{"formula": "wz-AlN:Ca,Hf with 16.7% Ca and 16.7% Hf as percentages of all cation sites", "case": "(0001) film, biaxial strain ε = +1%, one quasi-random cation arrangement in an Al32Ca8Hf8N48 cell", "xc": "r2SCAN+rVV10", "remark": "this method missed its lab check", "kt2 (electromechanical coupling) [%]": 14.2}
{"formula": "wz-ZnO with La and compensating vacancies on 8.33% and 4.17% of the cation lattice sites, respectively", "case": "unstressed, disorder represented by a single Zn42La4O48 quasirandom cell", "xc": "DFT (LDA)", "remark": "not checked against measurements", "kt2 (electromechanical coupling) [%]": 7.4}
{"formula": "wurtzite GaN with Sc on 16.7% of the cation sites, with the dopants filling adjacent basal planes in turn", "case": "stress-free, Ga40Sc8N48 cell", "xc": "r2SCAN+rVV10", "remark": "not checked against measurements", "kt2 (electromechanical coupling) [%]": 2.2}
{"formula": "wurtzite AlN alloyed with B at 8.33% of the cation sites", "case": "(0001) film, biaxial strain ε = +3%, one quasi-random cation arrangement in an Al44B4N48 cell", "xc": "DFT (r2SCAN)", "remark": "the same calculation in r2SCAN+rVV10 missed its lab check", "kt2 (electromechanical coupling) [%]": 13.6}